First-principles data

crystal & space group & case & theory & computed energy band gap [eV] & experimental value \\
\hline
Ru3Nb & #25 & fixed MoRu3 cell & HSE & 0.00 & unstrained Ru3Nb (phase not stated): band gap 0 eV (a metal, no gap) \\
CuVSe2 & #186 & - & HSE & 0.57 & - \\
Ta2Hf & #187 & fixed HfZr2 cell & r²SCAN & 0.00 & - \\
TiSn2S3Se3 & #156 & - & SCAN & 0.51 & - \\
magnesium sulfate & #141 & - & HSEsol & 7.92 & - \\
tetragonal scheelite bismuth vanadate & - & - & DFT-LDA & 2.06 & - \\
gamma-triphosphorus pentanitride & - & under uniaxial strain of -3% in the [100] direction & DD-r2SCANH & 4.87 & P3N5 (amorphous): optical gap 5.1 eV (film, approximate value) \\
ordered Ba0.25Sr0.5Ca0.25Te & #10 & biaxial ε∥ = +1%, (100) plane & rev-vdW-DF2 & 1.55 & - \\
PtGeS & #29 & - & HLE17 & 0.49 & - \\
BiScO3 & #9 & biaxial ε∥ = +1.5%, (100) plane & HISS+SOC & 4.05 & - \\
SnSrS2 & #166 & fixed SrPbS2 cell & HSE & 1.95 & - \\
AuSc2Ga & #225 & - & r2SCAN-L & 0.00 & - \\
Sn6STe5 & #164 & at 1 GPa & HSE & 0.00 & - \\
pyrite-type lead dioxide & #205 & shear strain of +4.5% between the [110] and [001] directions & GGA-PBEsol & 0.00 & unstrained PbO2 (β, P42/mnm): optical gap 1.7 eV \\
Y2Si2S7 & #12 & - & DSH & 2.99 & - \\
AlYSc2N4 & #156 & fixed Sc2InAlN4 cell & r2SCANh & 3.50 & - \\
ordered Sr0.5Ca0.5Te & #123 & - & r2SCAN0 & 3.32 & - \\
Nb2Co & I4/mcm & +3% biaxial strain in the (110) plane, other dimensions held & HSE & 0.00 & - \\
NiCo2Ru2 & #10 & biaxial ε∥ = -2%, (001) plane & rev-vdW-DF2 & 0.00 & - \\
SbSeCl & #12 & - & HSE06+D3(BJ) & 1.26 & - \\
Mg2GeO4 & P-3m1 & - & HSE & 5.42 & Mg2GeO4 (spinel, Fd-3m): optical gap 5.1 eV (film, spectroscopic ellipsometry) \\
AuPS2 & Pm & - & HSE06+D3 & 1.54 & - \\
V3HfN4 & #25 & - & MS0 & 0.00 & - \\
Ga4InRhY & #123 & - & MS1 & 0.00 & - \\
TiHf3CN3 & #99 & - & PBEsol+DMFT & 0.00 & - \\
NbTiC2 & #160 & - & TM & 0.00 & - \\
NiAg2W & #47 & - & HSEsol+SOC & 0.00 & - \\
Nb2Zr & #63 & - & HISS & 0.00 & - \\
BaCa2As2 & P-3m1 & on the lattice of BaCa2P2 & revM11 & 6.50 & - \\
InLa2CaO & #123 & - & HISS & 0.00 & - \\
Mg5ZnTe3Se3 & R3 & - & PBE0 & 3.27 & - \\
Cd2AuAgCs2Se4 & #12 & - & GGA-PBEsol & 1.64 & - \\